Formula, Method, Remark, Intramolecular Al–Cl bond length of the adsorbed species [Å], Intramolecular Al–I bond length of the adsorbed species [Å]
Al(CH3)ClI adsorbed on Al-terminated D023-ZrAl3(110), rev-vdW-DF2, "some starts fell apart, so it may be short-lived", 2.44, 2.82